First-principles data

- Mg4Rh3Ag (space group R-3m): r²SCAN orbital-resolved DOS at E_F for Rh 4d (eV⁻¹ per Rh atom) 0.58, orbital-resolved DOS at E_F for Ag 4d (eV⁻¹ per Ag atom) 0.043
- CaPtAs2 (space group P2/m): r²SCAN orbital-resolved DOS at E_F for Ca 3d (eV⁻¹ per Ca atom) 0.075, orbital-resolved DOS at E_F for Pt 5d (eV⁻¹ per Pt atom) 0.047, orbital-resolved DOS at E_F for As 4s (eV⁻¹ per As atom) 0.014, orbital-resolved DOS at E_F for As 4p (eV⁻¹ per As atom) 0.092
- La2Rh3AuAs4 (space group P-4m2): r²SCAN orbital-resolved DOS at E_F for La 5d (eV⁻¹ per La atom) 0.35, orbital-resolved DOS at E_F for La 4f (eV⁻¹ per La atom) 0.098, orbital-resolved DOS at E_F for Rh 4d (eV⁻¹ per Rh atom) 0.65, orbital-resolved DOS at E_F for Au 5d (eV⁻¹ per Au atom) 0.14, orbital-resolved DOS at E_F for As 4s (eV⁻¹ per As atom) 0.063, orbital-resolved DOS at E_F for As 4p (eV⁻¹ per As atom) 0.30
- Ba4PdP (space group C2/m): r²SCAN+rVV10 orbital-resolved DOS at E_F for Ba 5d (eV⁻¹ per Ba atom) 0.53, orbital-resolved DOS at E_F for Pd 4d (eV⁻¹ per Pd atom) 0.027, orbital-resolved DOS at E_F for P 3p (eV⁻¹ per P atom) 0.18